{"formula": "bare Ru(0001) versus amorphous SiO2 with 4.1 OH per nm²", "case": "initial uptake of tricarbonyl(trimethylenemethane)ruthenium after the inhibitor 1,3-dimethylimidazol-2-ylidene (100 Pa; a layer with a one-molecule gap in each cell wherever it stays, which leaves SiO2 with none), precursor at 10 Pa", "xc": "transition-state theory on rev-vdW-DF2//r²SCAN+rVV10 (no better than guessing on published processes)", "remark": "this method missed its lab check on sticking probabilities; first steps on ideal surfaces, not a film's selectivity; one patch of a glass that a learned potential made; the reference surface relaxed to a lower form; the slab has a lower form; this approach missed its lab check on selectivity; uptake on Ru(0001) is rough; uptake on SiO2 may be too high", "log10 of the uptake rate on Ru(0001) over that on SiO2 (150 °C)": -0.4}